Calculated properties

Within DFT (PBEsol), the neutral point defect V_Ge (next to 6 Co and 3 Mn) in CoGeMn (P31m, #157) (supercell of 27 atoms) is found to have a density of states within about 0.4 eV of the Fermi level of 0.801 states/eV per atom, a spin polarisation near the Fermi level of -15.45 %, a net spin moment of the cell of 35 μB and a largest spin moment on one atom of 3.084 μB.
Bi8Cu3La4 (P-4m2, #115) was studied in N12, where its density of states within about 0.4 eV of the Fermi level equals 0.451 states/eV per atom.
Within OFR2, Ir4AlIn2Sn3 (P2/m) (remark: doubtful: it includes the strain energy of another functional's geometry) is found to have an energy of formation of -0.3 eV/atom.
AgCu3Hf3In4Mg4Zr (R3m, #160) was studied in DFT (PBEsol), where its volume equals 19 Å³/atom.
Pt5Zn4Zr (P4/mmm, #123) was studied in vdW-DF3-opt2 (remark: doubtful: it includes the strain energy of another functional's geometry), where its energy of formation equals -0.6 eV/atom.
Within r2SCAN+SOC, Ge2Ru2Sr (Fddd, #70) is found to have an energy of formation of -0.6 eV/atom.
Within r2SCAN meta-GGA, the In2Zn4Zr3(001) surface (C2/m, #12) (slab thickness = 14.7 Å) is found to have a density of states within about 0.2 eV of the Fermi level of 0.426 states/eV per atom.
the RhRu5(10-10) surface (R32, #155) (slab thickness = 4.0 Å) was studied in r2SCAN+D3(BJ), where its work function equals 4.4 eV.
Within HISS, a 2D sheet of TeZn (R-3m, #166) (3 layers thick) is found to have a calculated smallest direct gap of 2.121 eV and a hole mass (harmonic mean over directions) of 0.311 m_e. Experimentally, bulk TeZn (F-43m) has a band gap of 2.3 eV (300 K).
Within WC, Sb substituting for Zn (site 4 of 5) in MgHg2Zn5S8 (P3m1) (1 in 15) (remark: doubtful: the moment doesn't fit the electron count, so bands are partly filled on this k-mesh) is found to have a net spin moment of the cell of 0.875 μB and a largest spin moment on one atom of 0.456 μB.
Ge2SbSe3 (P21/m, #11) was studied in HISS+SOC, where its calculated band gap equals 0.0 eV.
Within r2SCAN meta-GGA, the PtTeY2(11-20) surface (R3m, #160) (slab thickness = 8.3 Å) is found to have a work function of 3.4 eV.